Calculated properties

Formula; System; Method; Remark; Zero-point energy correction to the activation energy for permeation, Cl2(g) reference [eV]
additional Cl atom in a-Ta50N32O18; results from individual cells averaged; r2SCAN; "not checked against measurements; a cell of the glass isn't fully settled; the settled glass's own saddles weren't calculated, which makes the barrier unsure; an unconverged hop may be higher; leaves out a cell with no converged saddle; a learned potential made the glass"; 0.03